amorphous In-Zn oxide (In:Zn = 1:1), O atom (bonded to 2 In and 2 Zn; 3.12 Å from the defect) at interstitial H (charge -1; as a hydroxyl; nearest metals In at 2.2 Å, Zn at 2.3 Å, Zn at 2.3 Å, Zn at 2.5 Å and Zn at 2.8 Å) / r2SCAN meta-GGA (remark: not checked against measurements; a learned potential made the glass; it may ionize in a larger cell; metals trap two of the electrons, and in HSE06 such forms are almost never as stable as charge +1; without the cell's charged background, about 0.2 eV higher per unit of positive charge; with the core hole its sign may differ) / initial-state O 1s core-level binding energy shift relative to the O average in the defect-free film -0.36 eV / initial-state contribution to the O 1s binding energy shift, referenced to the same atom with no defect present 0.01 eV
amorphous oxide of Ga and Zn in the atomic ratio 1:2, O atom (bonded to 1 Ga and 2 Zn; 3.36 Å from the defect) at an O vacancy (charge +2; the missing O was bonded to 1 Ga and 3 Zn; nearest metals Ga at 2.1 Å, Zn at 2.3 Å, Zn at 2.4 Å, Zn at 2.5 Å and Zn at 3.2 Å) / r2SCAN meta-GGA (remark: not checked against measurements; a learned potential made the glass; without the cell's charged background, about 0.2 eV higher per unit of positive charge; with the core hole its sign may differ) / initial-state O 1s core-level binding energy shift relative to the O average in the defect-free film 0.25 eV / initial-state contribution to the O 1s binding energy shift, referenced to the same atom with no defect present 0.33 eV
a-In–Ga–Zn–O with cation ratio In:Ga:Zn = 1:4:1, O atom (bonded to 1 In and 2 Ga; 3.29 Å from the defect) at an O vacancy holding one H (charge -1; as H on metal; the missing O was bonded to 2 Ga and 1 Zn; nearest metals Ga at 1.5 Å, Ga at 1.5 Å, Zn at 2.1 Å, Zn at 3.5 Å and Zn at 3.6 Å) / r2SCAN meta-GGA (remark: not checked against measurements; a learned potential made the glass; metals trap two of the electrons, and in HSE06 such forms are almost never as stable as charge +1; without the cell's charged background, about 0.2 eV higher per unit of positive charge; with the core hole its sign may differ) / initial-state O 1s core-level binding energy shift relative to the O average in the defect-free film -0.03 eV / initial-state contribution to the O 1s binding energy shift, referenced to the same atom with no defect present -0.13 eV
amorphous oxide of Ga and Zn in the atomic ratio 1:1, O atom (bonded to 2 Ga and 2 Zn; to 2 Ga and 1 Zn without the defect; 3.11 Å from the defect) at interstitial H (charge +1; as a hydroxyl; nearest metals Zn at 2.2 Å, Zn at 2.5 Å, Ga at 2.7 Å, Zn at 2.7 Å and Ga at 2.8 Å) / r2SCAN meta-GGA (remark: not checked against measurements; a learned potential made the glass; includes a lasting rearrangement of the glass; without the cell's charged background, about 0.2 eV higher per unit of positive charge; with the core hole its sign may differ) / initial-state O 1s core-level binding energy shift relative to the O average in the defect-free film -0.42 eV / initial-state contribution to the O 1s binding energy shift, referenced to the same atom with no defect present -0.10 eV
a-In–Ga–Zn–O with cation ratio In:Ga:Zn = 5:1:6, O atom (bonded to 4 In; 3.80 Å from the defect) at an O vacancy with one H 2.0 Å away (charge -1; as H on metal; the missing O was bonded to 1 In, 1 Ga and 1 Zn; the metals nearest to the vacant site are Zn at 1.6 Å, Ga at 1.7 Å, In at 2.3 Å, Zn at 3.4 Å and In at 3.4 Å) / r2SCAN meta-GGA (remark: not checked against measurements; a learned potential made the glass; it may ionize in a larger cell; metals trap two of the electrons, and in HSE06 such forms are almost never as stable as charge +1; without the cell's charged background, about 0.2 eV higher per unit of positive charge; with the core hole its sign may differ) / initial-state O 1s core-level binding energy shift relative to the O average in the defect-free film 0.31 eV / initial-state contribution to the O 1s binding energy shift, referenced to the same atom with no defect present 0.04 eV
a-In–Ga–Zn–O with cation ratio In:Ga:Zn = 3:2:1, O atom (bonded to 2 In and 2 Ga; 2.43 Å from the defect) at an O vacancy holding two H (charge +2; as one H on metal and a hydroxyl; the missing O was bonded to 2 In and 2 Ga; nearest metals Ga at 1.7 Å, In at 2.3 Å, In at 2.4 Å, Ga at 2.6 Å and In at 3.5 Å) / r2SCAN meta-GGA (remark: not checked against measurements; a learned potential made the glass; without the cell's charged background, about 0.2 eV higher per unit of positive charge; with the core hole its sign may differ) / initial-state O 1s core-level binding energy shift relative to the O average in the defect-free film 0.04 eV / initial-state contribution to the O 1s binding energy shift, referenced to the same atom with no defect present 0.23 eV
a-In–Ga–Zn–O with cation ratio In:Ga:Zn = 3:1:1, O atom (bonded to 1 In, 1 Ga and 1 Zn; 3.96 Å from the defect) at an O vacancy holding one H (charge +1; as H on metal; the missing O was bonded to 3 In; nearest metals In at 2.0 Å, In at 2.1 Å, In at 2.3 Å, Zn at 2.8 Å and Ga at 3.3 Å) / r2SCAN meta-GGA (remark: not checked against measurements; a learned potential made the glass; includes a lasting rearrangement of the glass; without the cell's charged background, about 0.2 eV higher per unit of positive charge; with the core hole its sign may differ) / initial-state O 1s core-level binding energy shift relative to the O average in the defect-free film 0.01 eV / initial-state contribution to the O 1s binding energy shift, referenced to the same atom with no defect present 0.02 eV
amorphous In-Ga-Zn oxide (In:Ga:Zn = 3:1:2), O atom (bonded to 2 In and 2 Zn; 3.80 Å from the defect) at an O vacancy holding two H (charge +2; as one H on metal and a hydroxyl; the missing O was bonded to 4 In; nearest metals In at 2.1 Å, In at 2.3 Å, In at 2.3 Å, In at 2.6 Å and Ga at 3.5 Å) / r2SCAN meta-GGA (remark: not checked against measurements; a learned potential made the glass; without the cell's charged background, about 0.2 eV higher per unit of positive charge; with the core hole its sign may differ) / initial-state O 1s core-level binding energy shift relative to the O average in the defect-free film 0.12 eV / initial-state contribution to the O 1s binding energy shift, referenced to the same atom with no defect present -0.06 eV
amorphous oxide of In and Ga in the atomic ratio 1:5, O atom (bonded to 1 In and 2 Ga; 1.79 Å from the defect) at interstitial H (charge -1; as a hydroxyl; nearest metals Ga at 2.4 Å, In at 2.6 Å, Ga at 2.7 Å, Ga at 2.9 Å and Ga at 2.9 Å) / r2SCAN meta-GGA (remark: not checked against measurements; a learned potential made the glass; metals trap two of the electrons, and in HSE06 such forms are almost never as stable as charge +1; without the cell's charged background, about 0.2 eV higher per unit of positive charge; with the core hole its sign may differ) / initial-state O 1s core-level binding energy shift relative to the O average in the defect-free film -0.27 eV / initial-state contribution to the O 1s binding energy shift, referenced to the same atom with no defect present 0.14 eV
amorphous oxide of In and Ga in the atomic ratio 3:1, O atom (bonded to 3 In and 1 Ga; 2.52 Å from the defect) at an O vacancy holding one H (charge -1; as H on metal; the missing O was bonded to 3 In and 1 Ga; nearest metals Ga at 1.7 Å, In at 1.9 Å, In at 2.4 Å, In at 2.5 Å and In at 3.6 Å) / r2SCAN meta-GGA (remark: not checked against measurements; a learned potential made the glass; it may ionize in a larger cell; metals trap two of the electrons, and in HSE06 such forms are almost never as stable as charge +1; without the cell's charged background, about 0.2 eV higher per unit of positive charge; with the core hole its sign may differ) / initial-state O 1s core-level binding energy shift relative to the O average in the defect-free film -0.36 eV / initial-state contribution to the O 1s binding energy shift, referenced to the same atom with no defect present -0.12 eV
a-In–Ga–Zn–O with cation ratio In:Ga:Zn = 4:2:3, O atom (neighbours Zn at 1.90 Å (which has 4 O), Zn at 1.94 Å (5 O), In at 2.23 Å (5 O); 2.6 Å from the defect) at interstitial H (charge -1; as H on metal; nearest metals Zn at 1.6 Å, In at 2.0 Å, Zn at 2.7 Å, Zn at 2.8 Å and Zn at 3.1 Å) / r2SCAN meta-GGA (remark: not checked against measurements; a learned potential made the glass; usually not the lowest form at this charge; includes a lasting rearrangement of the glass; without the cell's charged background, about 0.2 eV higher per unit of positive charge; with the core hole its sign may differ) / initial-state O 1s core-level binding energy shift relative to the O average in the defect-free film -0.85 eV / initial-state contribution to the O 1s binding energy shift, referenced to the same atom with no defect present -0.81 eV
amorphous oxide of Ga and Zn in the atomic ratio 5:1, O atom (bonded to 3 Ga; 2.90 Å from the defect) at an O vacancy with one H 3.9 Å away (charge -1; as H on metal; the missing O was bonded to 2 Ga and 2 Zn; the metals nearest to the vacant site are Ga at 1.4 Å, Ga at 1.7 Å, Ga at 2.1 Å, Ga at 3.0 Å and Ga at 3.6 Å) / r2SCAN meta-GGA (remark: not checked against measurements; a learned potential made the glass; metals trap two of the electrons; without the cell's charged background, about 0.2 eV higher per unit of positive charge; with the core hole its sign may differ) / initial-state O 1s core-level binding energy shift relative to the O average in the defect-free film 0.19 eV / initial-state contribution to the O 1s binding energy shift, referenced to the same atom with no defect present 0.19 eV
amorphous oxide of In and Zn in the atomic ratio 1:5, O atom (bonded to 4 Zn; 3.30 Å from the defect) at an O vacancy holding one H (charge -1; as H on metal; the missing O was bonded to 1 In and 3 Zn; nearest metals Zn at 1.6 Å, Zn at 1.9 Å, In at 2.1 Å, Zn at 2.5 Å and Zn at 3.1 Å) / r2SCAN meta-GGA (remark: not checked against measurements; a learned potential made the glass; it may ionize in a larger cell; metals trap two of the electrons, and in HSE06 such forms are almost never as stable as charge +1; without the cell's charged background, about 0.2 eV higher per unit of positive charge; with the core hole its sign may differ) / initial-state O 1s core-level binding energy shift relative to the O average in the defect-free film -0.52 eV / initial-state contribution to the O 1s binding energy shift, referenced to the same atom with no defect present -0.12 eV
amorphous Ga-Zn oxide (Ga:Zn = 2:1), O atom (bonded to 2 Ga and 1 Zn; 2.85 Å from the defect) at an O vacancy (charge 0; the missing O was bonded to 2 Ga and 1 Zn; nearest metals Ga at 1.4 Å, Ga at 1.5 Å, Zn at 2.1 Å, Zn at 3.1 Å and Ga at 3.1 Å) / r2SCAN meta-GGA (remark: not checked against measurements; a learned potential made the glass; with the core hole its sign may differ) / initial-state O 1s core-level binding energy shift relative to the O average in the defect-free film -0.28 eV / initial-state contribution to the O 1s binding energy shift, referenced to the same atom with no defect present -0.18 eV
amorphous oxide of In and Zn in the atomic ratio 2:1, O atom (bonded to 3 In and 1 Zn; 3.41 Å from the defect) at an O vacancy holding two H (charge 0; as two H on metals; the missing O was bonded to 1 In and 2 Zn; nearest metals Zn at 2.0 Å, In at 2.1 Å, Zn at 2.3 Å, In at 3.4 Å and In at 3.4 Å) / r2SCAN meta-GGA (remark: not checked against measurements; a learned potential made the glass; with the core hole its sign may differ) / initial-state O 1s core-level binding energy shift relative to the O average in the defect-free film 0.40 eV / initial-state contribution to the O 1s binding energy shift, referenced to the same atom with no defect present 0.33 eV
amorphous In-Zn oxide (In:Zn = 1:3), O atom (bonded to 1 In and 3 Zn; 3.87 Å from the defect) at two interstitial H from a split H2 (charge 0; as one H on metal and a hydroxyl; the metals nearest to either H are Zn at 1.6 Å, Zn at 1.7 Å, Zn at 2.5 Å, Zn at 2.5 Å and In at 2.7 Å) / r2SCAN meta-GGA (remark: not checked against measurements; a learned potential made the glass; includes a lasting rearrangement of the glass; with the core hole its sign may differ) / initial-state O 1s core-level binding energy shift relative to the O average in the defect-free film 0.46 eV / initial-state contribution to the O 1s binding energy shift, referenced to the same atom with no defect present 0.16 eV
InGaZnO4 (amorphous, low density, 5.24 g/cm³), O atom (bonded to 1 Ga and 2 Zn; 2.75 Å from the defect) at an O vacancy with one H 2.4 Å away (charge -1; as H on metal; the missing O was bonded to 1 Ga and 2 Zn; the metals nearest to the vacant site are Zn at 1.5 Å, Ga at 1.6 Å, Zn at 1.6 Å, Zn at 3.5 Å and Ga at 3.6 Å) / r2SCAN meta-GGA (remark: not checked against measurements; a learned potential made the glass; metals trap two of the electrons, and in HSE06 such forms are almost never as stable as charge +1; without the cell's charged background, about 0.2 eV higher per unit of positive charge; with the core hole its sign may differ) / initial-state O 1s core-level binding energy shift relative to the O average in the defect-free film -0.26 eV / initial-state contribution to the O 1s binding energy shift, referenced to the same atom with no defect present 0.11 eV
amorphous In-Ga oxide (In:Ga = 1:1), O atom (neighbours Ga at 1.89 Å (which has 4 O), Ga at 1.92 Å (4 O), Ga at 1.97 Å (5 O); 2.43 Å from the defect) at an O vacancy holding one H (charge +1; as H on metal; the missing O was bonded to 3 Ga; nearest metals Ga at 1.7 Å, Ga at 2.0 Å, Ga at 2.3 Å, Ga at 3.3 Å and In at 3.5 Å) / r2SCAN meta-GGA (remark: not checked against measurements; a learned potential made the glass; without the cell's charged background, about 0.2 eV higher per unit of positive charge; with the core hole its sign may differ) / initial-state O 1s core-level binding energy shift relative to the O average in the defect-free film 0.95 eV / initial-state contribution to the O 1s binding energy shift, referenced to the same atom with no defect present 0.61 eV
amorphous In-Zn oxide (In:Zn = 1:2), O atom (bonded to 1 In and 3 Zn; 2.76 Å from the defect) at an O vacancy holding one H (charge +1; as H on metal; the missing O was bonded to 2 In and 2 Zn; nearest metals Zn at 1.9 Å, In at 2.1 Å, In at 2.2 Å, Zn at 2.7 Å and Zn at 3.4 Å) / r2SCAN meta-GGA (remark: not checked against measurements; a learned potential made the glass; includes a lasting rearrangement of the glass; without the cell's charged background, about 0.2 eV higher per unit of positive charge; with the core hole its sign may differ) / initial-state O 1s core-level binding energy shift relative to the O average in the defect-free film 0.27 eV / initial-state contribution to the O 1s binding energy shift, referenced to the same atom with no defect present -0.13 eV
amorphous In-Ga-Zn oxide (In:Ga:Zn = 2:1:2), O atom (bonded to 3 In and 1 Zn; 3.40 Å from the defect) at an O vacancy (charge +2; the missing O was bonded to 3 In; nearest metals In at 2.3 Å, In at 2.4 Å, In at 2.5 Å, Zn at 3.2 Å and In at 3.4 Å) / r2SCAN meta-GGA (remark: not checked against measurements; a learned potential made the glass; includes a lasting rearrangement of the glass; without the cell's charged background, about 0.2 eV higher per unit of positive charge; with the core hole its sign may differ) / initial-state O 1s core-level binding energy shift relative to the O average in the defect-free film 0.02 eV / initial-state contribution to the O 1s binding energy shift, referenced to the same atom with no defect present 0.36 eV
a-In–Ga–Zn–O with cation ratio In:Ga:Zn = 1:2:1, O atom (bonded to 2 Ga and 1 Zn; 3.78 Å from the defect) at interstitial H (charge -1; as a hydroxyl; nearest metals Zn at 2.3 Å, Ga at 2.6 Å, In at 2.7 Å, In at 2.7 Å and In at 2.8 Å) / r2SCAN meta-GGA (remark: not checked against measurements; a learned potential made the glass; metals trap two of the electrons, and in HSE06 such forms are almost never as stable as charge +1; includes a lasting rearrangement of the glass; without the cell's charged background, about 0.2 eV higher per unit of positive charge; with the core hole its sign may differ) / initial-state O 1s core-level binding energy shift relative to the O average in the defect-free film 0.00 eV / initial-state contribution to the O 1s binding energy shift, referenced to the same atom with no defect present 0.07 eV
amorphous oxide of In and Zn in the atomic ratio 5:1, O atom (bonded to 3 In and 1 Zn; 2.94 Å from the defect) at interstitial H (charge -1; as a hydroxyl; nearest metals Zn at 2.4 Å, Zn at 2.4 Å, Zn at 2.5 Å, In at 2.5 Å and In at 3.1 Å) / r2SCAN meta-GGA (remark: not checked against measurements; a learned potential made the glass; metals trap two of the electrons, and in HSE06 such forms are almost never as stable as charge +1; includes a lasting rearrangement of the glass; without the cell's charged background, about 0.2 eV higher per unit of positive charge; with the core hole its sign may differ) / initial-state O 1s core-level binding energy shift relative to the O average in the defect-free film -0.11 eV / initial-state contribution to the O 1s binding energy shift, referenced to the same atom with no defect present 0.07 eV
a-In–Ga–Zn–O with cation ratio In:Ga:Zn = 2:1:3, O atom (bonded to 1 In and 3 Zn; 3.83 Å from the defect) at interstitial H (charge -1; as a hydroxyl; nearest metals Zn at 2.1 Å, Zn at 2.3 Å, Zn at 2.4 Å, In at 2.5 Å and In at 2.7 Å) / r2SCAN meta-GGA (remark: not checked against measurements; a learned potential made the glass; the structure isn't a minimum in HSE06; metals trap two of the electrons, and in HSE06 such forms are almost never as stable as charge +1; includes a lasting rearrangement of the glass; without the cell's charged background, about 0.2 eV higher per unit of positive charge; with the core hole its sign may differ) / initial-state O 1s core-level binding energy shift relative to the O average in the defect-free film 0.08 eV / initial-state contribution to the O 1s binding energy shift, referenced to the same atom with no defect present -0.04 eV
a-In–Ga–Zn–O with cation ratio In:Ga:Zn = 1:3:6, O atom (bonded to 1 In, 1 Ga and 1 Zn; 3.52 Å from the defect) at interstitial H (charge -1; as H on metal; nearest metals Zn at 1.7 Å, Ga at 1.9 Å, Ga at 2.8 Å, In at 2.8 Å and Zn at 2.9 Å) / r2SCAN meta-GGA (remark: not checked against measurements; a learned potential made the glass; usually not the lowest form at this charge; without the cell's charged background, about 0.2 eV higher per unit of positive charge; with the core hole its sign may differ) / initial-state O 1s core-level binding energy shift relative to the O average in the defect-free film -0.10 eV / initial-state contribution to the O 1s binding energy shift, referenced to the same atom with no defect present -0.02 eV
a-In–Ga–Zn–O with cation ratio In:Ga:Zn = 1:1:4, O atom (bonded to 1 In and 3 Zn; 3.78 Å from the defect) at interstitial H (charge -1; as a hydroxyl; nearest metals Zn at 2.5 Å, Zn at 2.5 Å, Zn at 2.5 Å, Zn at 2.8 Å and Ga at 3.2 Å) / r2SCAN meta-GGA (remark: not checked against measurements; a learned potential made the glass; it may ionize in a larger cell; metals trap two of the electrons, and in HSE06 such forms are almost never as stable as charge +1; without the cell's charged background, about 0.2 eV higher per unit of positive charge; with the core hole its sign may differ) / initial-state O 1s core-level binding energy shift relative to the O average in the defect-free film 0.50 eV / initial-state contribution to the O 1s binding energy shift, referenced to the same atom with no defect present 0.10 eV
amorphous In-Ga-Zn oxide (In:Ga:Zn = 2:3:1), O atom (neighbours Ga at 1.89 Å (which has 4 O), Ga at 1.97 Å (4 O), In at 2.20 Å (5 O); 1.97 Å from the defect) at an O vacancy (charge +2; the missing O was bonded to 1 In and 2 Ga; nearest metals Ga at 2.0 Å, In at 2.0 Å, Ga at 3.0 Å, Ga at 3.1 Å and Ga at 3.5 Å) / r2SCAN meta-GGA (remark: not checked against measurements; a learned potential made the glass; without the cell's charged background, about 0.2 eV higher per unit of positive charge; with the core hole its sign may differ) / initial-state O 1s core-level binding energy shift relative to the O average in the defect-free film 0.77 eV / initial-state contribution to the O 1s binding energy shift, referenced to the same atom with no defect present 0.94 eV